Formula; Theory; Near-Fermi-level density of states (DOS, window half-width ≈ 0.2 eV) [states/eV per atom]; Average electron speed at the Fermi level [10⁵ m/s]
hcp copper; PBEsol+D3(BJ); 0.333; 9.657